DFT results

rhombohedral TiAl2GaO6 (R3) / r2SCAN (remark: doubtful: it includes the strain energy of another functional's geometry) / energy of mixing from TiAl3O6 and TiGa3O6 in the R3 structure: 7.562 meV/atom